Calculated properties

compound; space group; system; method; remark; result
half-Heusler GePtTi; #216; +1.2% shear strain between [001] and [110]; PBEsol+DMFT; -; "largest persistent d-electron local moment in the paramagnet 0.000 Bohr magnetons; maximum instantaneous local moment of a d shell 1.573 Bohr magnetons"
Ca3NiMnO6; R-3c; -3.6% biaxial strain in the (11-20) plane; PBEsol+DMFT; not the ground state; "largest persistent d-electron local moment in the paramagnet 2.906 Bohr magnetons; maximum instantaneous local moment of a d shell 3.104 Bohr magnetons"
TiPt2SSe5; Cm; -; PBEsol+DMFT; -; "largest persistent d-electron local moment in the paramagnet 0.000 Bohr magnetons; maximum instantaneous local moment of a d shell 1.470 Bohr magnetons"
VCo4Ga3; Cmcm; at 5 GPa; PBEsol+DMFT; -; "largest persistent d-electron local moment in the paramagnet 0.331 Bohr magnetons; maximum instantaneous local moment of a d shell 1.790 Bohr magnetons; quasi-particle mass in units of the bare band mass 1.605"
B2 MnNi; #221; -0.5% biaxial strain in the (001) plane; PBEsol+DMFT; -; "largest persistent d-electron local moment in the paramagnet 3.529 Bohr magnetons; maximum instantaneous local moment of a d shell 3.682 Bohr magnetons"
Fe6NiPt5; #71; -1% biaxial strain in the (100) plane; PBEsol+DMFT; -; "largest persistent d-electron local moment in the paramagnet 2.478 Bohr magnetons; maximum instantaneous local moment of a d shell 2.746 Bohr magnetons"
Mn3Fe2Co2; Fmmm; -; PBEsol+DMFT; -; "largest persistent d-electron local moment in the paramagnet 3.344 Bohr magnetons; maximum instantaneous local moment of a d shell 3.556 Bohr magnetons"
Co2FeIn; #123; -; PBEsol+DMFT; -; "largest persistent d-electron local moment in the paramagnet 2.581 Bohr magnetons; maximum instantaneous local moment of a d shell 2.773 Bohr magnetons"
Co2Ga2IrMn2Pd; #115; at 2 GPa; PBEsol+DMFT; -; "largest persistent d-electron local moment in the paramagnet 3.653 Bohr magnetons; maximum instantaneous local moment of a d shell 3.797 Bohr magnetons"
Al5Ni3; #65; -; PBEsol+DMFT; -; "largest persistent d-electron local moment in the paramagnet 0.028 Bohr magnetons; maximum instantaneous local moment of a d shell 0.959 Bohr magnetons; quasi-particle mass in units of the bare band mass 1.092"
Cr2Fe; P-3m1; -; PBEsol+DMFT; -; "largest persistent d-electron local moment in the paramagnet 1.257 Bohr magnetons; maximum instantaneous local moment of a d shell 2.100 Bohr magnetons; quasi-particle mass in units of the bare band mass 2.307"
Cu3MoTi4; #123; -; PBEsol+DMFT; -; "largest persistent d-electron local moment in the paramagnet 0.615 Bohr magnetons; maximum instantaneous local moment of a d shell 1.750 Bohr magnetons; quasi-particle mass in units of the bare band mass 1.449"